{"formula": "reaction Ru(tmm)(CO)3* → Ru(CH2C(CH)CH2)(CO)3* + H* on Ru(0001) precovered with 7.5 H per nm²", "case": "1.59 nm² cell, tmm: trimethylenemethane", "xc": "optB88-vdW//rev-vdW-DF2", "remark": "the same calculation in rev-vdW-DF2 missed its lab check on clean surfaces' barriers; an adsorbed state may be short-lived", "E_a from the adsorbed reactant [eV]": 0.34}
{"formula": "CH3CH(CH3)NC(CH3)NC(CH3)2O* dissociation to CH3CH(CH3)NC(CH3)NC(CH3)CH3* + O* at the (111) surface of copper", "xc": "RPBE//rev-vdW-DF2", "remark": "the top lies below the separated reactants or products", "E_a from the adsorbed reactant [eV]": 0.76}
{"formula": "CH3C* → CH3* + C* on Co/Si-terminated CoSi(100)", "xc": "optB88-vdW//rev-vdW-DF2", "remark": "the same calculation in rev-vdW-DF2 missed its lab check", "E_a from the adsorbed reactant [eV]": 2.12}
{"formula": "the reaction SiF(CH3)2* → SiFCH3* + CH3* on Ir(111)", "xc": "r²SCAN+rVV10//rev-vdW-DF2", "remark": "the same calculation in rev-vdW-DF2 missed its lab check", "E_a from the adsorbed reactant [eV]": 0.20}
{"formula": "reaction Mo((CH3)3CN)* → Mo* + (CH3)3CN* on Mo/Si-terminated tetragonal MoSi2(110)", "xc": "RPBE//rev-vdW-DF2", "remark": "the saddle is mainly another motion than the bond's breaking", "E_a from the adsorbed reactant [eV]": 0.59}
{"formula": "bond-breaking step N2H4* → NH2NH* + hydrogen adatom on rhodium (111) with a preadsorbed CH2CHCH2 density of 2.0 nm⁻²", "case": "slab area 1.01 × 10⁻¹⁴ cm² per cell", "xc": "rev-vdW-DF2", "remark": "this method missed its lab check on clean surfaces' barriers", "E_a from the adsorbed reactant [eV]": 0.70, "E_a,rev (from separately adsorbed products) [eV]": 1.17, "change in transition-state energy from the clean surface, with both energies relative to the gas [eV]": 0.24}
{"formula": "Si2H6* → SiH3SiH2* + H* on the Si-terminated tetragonal WSi2(112) surface", "xc": "r²SCAN+rVV10//rev-vdW-DF2", "remark": "the same calculation in rev-vdW-DF2 missed its lab check", "E_a from the adsorbed reactant [eV]": 0.30, "TS energy vs. gas-phase reactant [eV]": -0.08}
{"formula": "surface reaction CCCCC_ads → CCCC_ads + C_ads at the Al-terminated (100) surface of RuAl", "xc": "rev-vdW-DF2", "remark": "this method missed its lab check; a much lower path may exist", "E_a from the adsorbed reactant [eV]": 2.02}
{"formula": "reaction Mo((CH3)3CN)2(N(CH3)2)N* → Mo((CH3)3CN)2(N(CH3)2)* + N* on Mo/N-terminated β-Mo2N(001)", "xc": "optB88-vdW//rev-vdW-DF2", "remark": "the same calculation in rev-vdW-DF2 missed its lab check; the program warned about an electronic state", "E_a from the adsorbed reactant [eV]": 0.94}
{"formula": "Al(CH3CH(CH2)CH3)2(acac)* → Al(CH3CH(CH2)CH3)(acac)* + CH3CH(CH2)CH3* on the Al/Ir-terminated IrAl(110) surface", "case": "acac: acetylacetonate", "xc": "rev-vdW-DF2", "remark": "this method missed its lab check; DFT didn't follow the whole path", "E_a from the adsorbed reactant [eV]": 0.39, "TS energy vs. gas-phase reactant [eV]": -1.56}
{"formula": "the reaction Al(dmap)Cl* → AlCl* + dmap* on Al/Ni-terminated NiAl(110)", "case": "dmap: 1-dimethylamino-2-propoxide", "xc": "RPBE//rev-vdW-DF2", "remark": "DFT didn't follow the whole path", "E_a from the adsorbed reactant [eV]": 1.39}
{"formula": "adsorbed-state conversion of Ti(NH2)I3 into Ti(HI)(NH)I2 on (100)-oriented TiN with nitrogen/titanium surface termination", "xc": "r²SCAN+rVV10//rev-vdW-DF2", "remark": "the same calculation in rev-vdW-DF2 missed its lab check", "E_a from the adsorbed reactant [eV]": 2.65}
{"formula": "reaction Mo(C6H6)* → Mo(cyclo[CCHCHCHCHCH])* + H* on Si-terminated Mo3Si(110)", "xc": "r²SCAN+rVV10//rev-vdW-DF2", "remark": "the same calculation in rev-vdW-DF2 missed its lab check", "E_a from the adsorbed reactant [eV]": 1.75}
{"formula": "reaction Ta(HCl)N* → TaN* + HCl* on N-terminated ε-TaN(10-11)", "xc": "r²SCAN+rVV10//rev-vdW-DF2", "remark": "the same calculation in rev-vdW-DF2 missed its lab check; freeing the products takes more than this barrier; only an estimate, as no saddle converged; a reactant or product has no intact minimum", "E_a from the adsorbed reactant [eV]": 0.13}
{"formula": "the reaction CH3CCH* → CH3CC* + H* on Al-terminated θ-CuAl2(001)", "xc": "optB88-vdW//rev-vdW-DF2", "remark": "the same calculation in rev-vdW-DF2 missed its lab check", "E_a from the adsorbed reactant [eV]": 1.54, "TS energy vs. gas-phase reactant [eV]": -0.71}
{"formula": "Al(CH3)Cl* → AlCl* + CH3* reaction on aluminum-terminated γ-TiAl(110)", "xc": "optB88-vdW//rev-vdW-DF2", "remark": "the same calculation in rev-vdW-DF2 missed its lab check", "E_a from the adsorbed reactant [eV]": 0.41}
{"formula": "the reaction SiBrCH3* → SiCH3* + Br* on Si-terminated NbSi2(10-12)", "xc": "optB88-vdW//rev-vdW-DF2", "remark": "the same calculation in rev-vdW-DF2 missed its lab check; the saddle has no imaginary mode on a rigid slab; the surface itself rearranges", "E_a from the adsorbed reactant [eV]": 0.03}
{"formula": "reaction Mo((CH3)3CN)2(N(CH3)2)2* → Mo((CH3)3CN)2(N(CH3)2)* + N(CH3)2* on Mo(110)", "xc": "optB88-vdW//rev-vdW-DF2", "remark": "the same calculation in rev-vdW-DF2 missed its lab check", "E_a from the adsorbed reactant [eV]": 0.68, "TS energy vs. gas-phase reactant [eV]": -4.01}
{"formula": "splitting of chemisorbed SiI2N(CH3)2 into adsorbed SiIN(CH3)2 and an iodine adatom on Si-terminated TaSi2(10-12)", "xc": "RPBE//rev-vdW-DF2", "E_a from the adsorbed reactant [eV]": 0.43}
{"formula": "CHCHCHCHCHCH* dissociation to CHCHCHCHCHC* + H* at the (111) surface of nickel", "xc": "RPBE//rev-vdW-DF2", "E_a from the adsorbed reactant [eV]": 0.66}
{"formula": "CoH(PF2)* → Co(PF2)* + H* on Al/Co-terminated CoAl(110)", "xc": "optB88-vdW//rev-vdW-DF2", "remark": "the same calculation in rev-vdW-DF2 missed its lab check", "E_a from the adsorbed reactant [eV]": 0.17}
{"formula": "C2H5* → C2H4* + H* on the Ni/Si-terminated NiSi(010) surface (lattice parameters b < a < c)", "xc": "RPBE//rev-vdW-DF2", "E_a from the adsorbed reactant [eV]": 1.47}
{"formula": "CH2NH* → CHNH* + H* on Hf/N-terminated HfN(100)", "xc": "RPBE//rev-vdW-DF2", "remark": "the program warned about an electronic state", "E_a from the adsorbed reactant [eV]": 0.79, "TS energy vs. gas-phase reactant [eV]": -0.66}
{"formula": "splitting of adsorbed SiH2Cl2 into adsorbed SiH2Cl and one chlorine adatom on the silicon-terminated (210) face of TiSi (axis lengths b < c < a)", "xc": "RPBE//rev-vdW-DF2", "remark": "it probably has a faster way to split", "E_a from the adsorbed reactant [eV]": 0.04, "TS energy vs. gas-phase reactant [eV]": -0.34}